Simulation summary

Cu_Mo in MoSi2(112) (tetragonal, Si-terminated, site depth 5.0 Å) by rev-vdW-DF2 => vertical position of Cu above the clean surface's outermost atoms -5.07 Å, off-centre displacement of the copper atom 0.03 Å, nearest-neighbor Cu–Si distance 2.57 Å, Bader charge of the copper atom -0.05 e, maximum host-atom displacement Δr_max 0.10 Å
W(110) with one top-layer W atom replaced by Cu by rev-vdW-DF2 => vertical position of Cu above the clean surface's outermost atoms -0.02 Å, off-centre displacement of the copper atom 0.02 Å, nearest-neighbor Cu–W distance 2.69 Å, Bader charge of the copper atom -0.30 e, maximum host-atom displacement Δr_max 0.05 Å
Cu in place of one Ni atom 1.6 Å below the Ni/Si-terminated NiSi(010) surface, axes b < a < c by rev-vdW-DF2 => vertical position of Cu above the clean surface's outermost atoms -1.61 Å, off-centre displacement of the copper atom 0.06 Å, nearest-neighbor Cu–Si distance 2.34 Å, nearest-neighbor Cu–Ni distance 2.58 Å, Bader charge of the copper atom -0.28 e, maximum host-atom displacement Δr_max 0.14 Å
Cu in place of one Ru atom 0.2 Å below the Ru/Si-terminated CsCl-type RuSi(110) surface by rev-vdW-DF2 => vertical position of Cu above the clean surface's outermost atoms -0.09 Å, off-centre displacement of the copper atom 0.08 Å, nearest-neighbor Cu–Si distance 2.53 Å, nearest-neighbor Cu–Ru distance 2.88 Å, Bader charge of the copper atom 0.01 e, maximum host-atom displacement Δr_max 0.10 Å
Cu substituting for one Nb atom at a depth of 4.1 Å in Si-terminated NbSi2(10-12) by rev-vdW-DF2 => vertical position of Cu above the clean surface's outermost atoms -4.19 Å, off-centre displacement of the copper atom 0.10 Å, nearest-neighbor Cu–Si distance 2.60 Å, Bader charge of the copper atom 0.00 e, maximum host-atom displacement Δr_max 0.14 Å
Cu_Si in PtSi(011) (Si-terminated, top-plane site), axis convention b < a < c by rev-vdW-DF2 => vertical position of Cu above the clean surface's outermost atoms -0.15 Å, off-centre displacement of the copper atom 0.16 Å, nearest-neighbor Cu–Si distance 2.45 Å, nearest-neighbor Cu–Pt distance 2.55 Å, Bader charge of the copper atom 0.19 e, maximum host-atom displacement Δr_max 0.18 Å
Cu in place of one Mo atom 0.7 Å below the stepped Mo(321) surface by rev-vdW-DF2 => vertical position of Cu above the clean surface's outermost atoms -0.77 Å, off-centre displacement of the copper atom 0.02 Å, nearest-neighbor Cu–Mo distance 2.62 Å, Bader charge of the copper atom -0.36 e, maximum host-atom displacement Δr_max 0.08 Å
single Cu dopant replacing a host atom 4.2 Å under the Ru(0001) surface by rev-vdW-DF2 => vertical position of Cu above the clean surface's outermost atoms -4.22 Å, off-centre displacement of the copper atom 0.03 Å, nearest-neighbor Cu–Ru distance 2.66 Å, Bader charge of the copper atom 0.05 e, maximum host-atom displacement Δr_max 0.03 Å
substitutional Cu at a top-layer Al site of the Al/Ir-terminated IrAl(110) surface by rev-vdW-DF2 => vertical position of Cu above the clean surface's outermost atoms 0.02 Å, off-centre displacement of the copper atom 0.02 Å, nearest-neighbor Cu–Ir distance 2.64 Å, nearest-neighbor Cu–Al distance 2.97 Å, Bader charge of the copper atom 0.18 e, maximum host-atom displacement Δr_max 0.06 Å
one Cu atom filling a single Rh vacancy 4.3 Å beneath the Al/Rh-terminated (110) facet of RhAl by rev-vdW-DF2 => vertical position of Cu above the clean surface's outermost atoms -4.31 Å, off-centre displacement of the copper atom 0.03 Å, nearest-neighbor Cu–Al distance 2.60 Å, nearest-neighbor Cu–Rh distance 2.91 Å, Bader charge of the copper atom -0.72 e, maximum host-atom displacement Δr_max 0.03 Å
copper incorporated substitutionally at one lattice site 4.0 Å into ferromagnetic cobalt from its (0001) surface by rev-vdW-DF2 => vertical position of Cu above the clean surface's outermost atoms -3.94 Å, off-centre displacement of the copper atom 0.02 Å, nearest-neighbor Cu–Co distance 2.48 Å, Bader charge of the copper atom -0.08 e, change in the slab's magnetic moment -1.7 μB, maximum host-atom displacement Δr_max 0.03 Å
Cu in place of one Al atom 4.7 Å below the Al(111) surface by rev-vdW-DF2 => vertical position of Cu above the clean surface's outermost atoms -4.66 Å, off-centre displacement of the copper atom 0.04 Å, nearest-neighbor Cu–Al distance 2.73 Å, Bader charge of the copper atom -0.73 e, maximum host-atom displacement Δr_max 0.09 Å